First-principles data

Li$_2$NiZrO$_4$ (C2/m), uniaxial [010] strain of -1.6%
functional: PW91
net spin moment: 0.25 μB per atom

WFe$_2$B$_3$ (C2/m)
functional: DFT-LDA
net spin moment: 0.27 μB per atom

MnNbSi$_2$ (P2$_1$)
functional: DFT (PBE)
net spin moment: 0.33 μB per atom

Gd$_6$Pd$_7$Au (R$\bar{3}$)
functional: PBE+U
net spin moment: 3.11 μB per atom

MoRu$_2$Co$_3$ (P3m1)
functional: DFT (PBE)
net spin moment: 0.60 μB per atom

Mn$_3$AuZn$_2$ (Cmmm)
functional: r²SCAN+rVV10
net spin moment: 1.87 μB per atom

VFePt$_3$Ni$_3$ (P$\bar{4}$m2)
functional: DFT (PBE)
net spin moment: 0.70 μB per atom

barium iron niobate (Ba$_2$FeNbO$_6$) (P4/mmm), (110) in-plane biaxial strain of -1.6%
functional: DFT (PBEsol)
net spin moment: 0.37 μB per atom